Formula	Symmetry	Case	lab value	Functional	Remark	Result
In1 Pt1 Rh1 Sc1	#119	-	-	vdW-DF3-opt2	doubtful: it includes the strain energy of another functional's geometry	E_form -0.90 eV per atom
Nb1 Ru2 Ta2 W1	#65	at 20 GPa	-	PBEsol	-	lowest zone-center optical phonon frequency (negative if imaginary) 115.3 cm^-1
infinite-layer SrCuO2	-	-	-	vdW-DF-cx	-	density of states within about 0.2 eV of the Fermi energy 0.185 states/eV per atom; mean Fermi speed 6.587 10⁵ m/s
Au2 Pt1	#12	+2.4% uniaxial strain along [100]	-	HSEsol	doubtful	energy difference ΔE with respect to the unstrained lattice 1.970 meV per atom
Cu1 Ge1 In1 S4	#82	-	-	DD-RSH-CAM	-	calculated E_gap 2.99 eV
niobium (Nb)	-	-1% biaxial strain in the (001) plane	unstrained Nb (Im-3m): band gap 0 eV (a metal, no gap)	HSE06	-	calculated E_gap 0.00 eV
Al2 Cr1 Fe2 Re3	#69	-	-	HSE06	-	E_form 0.35 eV per atom
Cu2GaAlS4	I-42m	-	-	PBEsol	doubtful	static dielectric constant ε0 9.9